DFT results

Within DFT-PBE, substitutional selenium on the phosphorus site in Sc₂PBr₃ (P4/mmm, #123) (substituted fraction x = 1/4) is found to have a substitution energy of -1.8 eV.